Computed values

r2SCAN meta-GGA predicts that Al on Ti's site in a stack of orthorhombic Hf0.5Zr0.5O2 between TiN(111) electrodes (in the electrode's outer plane at interface 1, at a site bonded to 3 N + 1 O + 1 Zr, 6.3×10¹³ per cm²) (remark: one site in one model; includes another atom's leaving its site; the oxide holds a little charge at the Fermi level; only its sign was checked against measurements) has an electron Schottky barrier shift (positive if the effective work function rises) of 0.03 eV.
r2SCAN meta-GGA gives B interstitial in a TiN(001)/amorphous HfO₂/TiN(001) stack containing 5.2 additional O per nm² (interface 1, 2.4 Å from the electrode's surface plane, 8.6×10¹³ /cm²) (remark: one site in one model; includes a wider rearrangement of the stack; another form of the defect shifts it differently; only its sign was checked against measurements) an electron Schottky barrier shift (positive if the effective work function rises) of -0.04 eV.
HSE06 hybrid DFT gives O_N in a stack of (001)-oriented m-HfO₂ between (001)-oriented TaN electrodes (interface 1, electrode-side interfacial plane, coordination 5 Ta, 7.5×10^13 cm^-2) (remark: one site in one model; only its sign was checked against measurements) an electron Schottky barrier shift (positive if the effective work function rises) of -0.05 eV.
r2SCAN meta-GGA predicts that the oxygen interstitial in an orthorhombic Hf₀.₅Zr₀.₅O₂ capacitor with W(001) electrodes (interface 1, 1.9 Å from the electrode's surface plane, 7.5×10¹³ /cm²) (remark: one site in one model; only its sign was checked against measurements) has an electron Schottky barrier shift (positive if the effective work function rises) of -0.04 eV.
r2SCAN meta-GGA predicts that a Ti vacancy in a stack of amorphous HfO2 and amorphous SiO2 between TiN(001) electrodes with 1.7 more O per nm² (in the electrode's outer plane at interface 1 (with the amorphous HfO2), at a site bonded to 5 N + 1 O, 8.6×10¹³ per cm²) (remark: one site in one model; only its sign was checked against measurements) has an electron Schottky barrier shift (positive if the effective work function rises) of 0.29 eV.
r2SCAN meta-GGA predicts that interstitial B in a stack of amorphous Al2O3 between Mo(110) electrodes (1.6 Å from the electrode's outer plane at interface 1, 8.9×10¹³ per cm²) (remark: one site in one model; includes a wider rearrangement of the stack; another form of the defect shifts it differently; only its sign was checked against measurements) has an electron Schottky barrier shift (positive if the effective work function rises) of -0.16 eV.
r2SCAN meta-GGA predicts that Ru on Hf's site in a stack of amorphous HfO2 between Ru(0001) electrodes (d = 2.1 Å from the electrode's outermost plane, interface 1, 5 O + 3 Ru coordination, 10.5×10¹³ cm^-2) (remark: one site in one model; includes another atom's leaving its site; another form of the defect shifts it differently; includes a wider rearrangement of the stack; only its sign was checked against measurements) has an electron Schottky barrier shift (positive if the effective work function rises) of 0.27 eV.
HSE06 hybrid DFT predicts that oxygen vacancy defect in an amorphous SiO₂ capacitor with top and bottom TaN(001) electrodes and 4.0 more oxygen atoms per nm² (d = 2.0 Å from the electrode's outermost plane, interface 2, 1 Si + 1 Ta coordination, 8.0×10¹³ cm^-2) (remark: one site in one model; only its sign was checked against measurements) has an electron Schottky barrier shift (positive if the effective work function rises) of 0.12 eV.
DFT (PBEsol) gives O interstitial in a Ti₃AlC(001)/amorphous HfO₂/Ti₃AlC(001) stack (at a depth of 4.0 Å into the electrode from interface 1, 7.2×10¹³ cm⁻²) (remark: one site in one model; the oxide holds a little charge at the Fermi level; only its sign was checked against measurements) an electron Schottky barrier shift (positive if the effective work function rises) of 0.00 eV.
HSE06 hybrid DFT predicts that an O vacancy in a stack of amorphous SiO2 between TiN(001) electrodes with 1.7 more O per nm² (1.9 Å from the electrode's outer plane at interface 2, at a site bonded to 1 Si + 1 Ti, 8.6×10¹³ per cm²) (remark: one site in one model; only its sign was checked against measurements) has an electron Schottky barrier shift (positive if the effective work function rises) of 0.22 eV.
LAK gives substitutional N_O in the a-ZrO₂-based stack between TiN(001) electrodes, O excess 5.2 nm⁻² (d = 2.0 Å from the electrode's outermost plane, interface 1, 1 Ti + 2 Zr coordination, 8.6×10¹³ cm^-2) (remark: one site in one model; only its sign was checked against measurements) an electron Schottky barrier shift (positive if the effective work function rises) of 0.12 eV.
HSE06 hybrid DFT gives TaC(001)/m-HfO₂(001)/TaC(001) stack with an interstitial O (interface 2, 2.1 Å from the electrode's surface plane, 7.5×10¹³ /cm²) (remark: one site in one model; only its sign was checked against measurements) an electron Schottky barrier shift (positive if the effective work function rises) of 0.16 eV.
LAK predicts that substitutional N_O in the a-Al₂O₃-based stack between TiN(001) electrodes, O excess 5.2 nm⁻² (d = 1.9 Å from the electrode's outermost plane, interface 1, 2 Al + 1 Ti coordination, 8.6×10¹³ cm^-2) (remark: one site in one model; only its sign was checked against measurements) has an electron Schottky barrier shift (positive if the effective work function rises) of 0.04 eV.
LAK gives substitutional Mg_Hf in a Mo(110)/m-HfO₂(010)/Mo(110) stack with 5.6 excess O atoms per nm² (interface #1, 3.2 Å from the electrode's outermost atomic layer, in the monoclinic phase of HfO₂, CN = 7 (O), 9.4×10¹³/cm²) (remark: one site in one model; only its sign was checked against measurements) an electron Schottky barrier shift (positive if the effective work function rises) of 0.44 eV.